Within r2SCAN ΔSCF on HSE06 geometries, a Si atom (bonded to 1 H at 1.48 Å, 2 O at 1.64 to 1.65 Å and 1 Si at 2.45 Å; 0.9 Å into the amorphous SiO2 from the interface) in a stack of SiO2/Si(001) stack (structure 2) (remark: atoms' shifts narrowly missed their lab check; one small model of the interface; the frozen core made Si's shifts 12% too large in test molecules; includes this model's interface dipole) is found to have a core-level Si 2p binding-energy shift (relative to the mean line inside the Si) of 2.41 eV.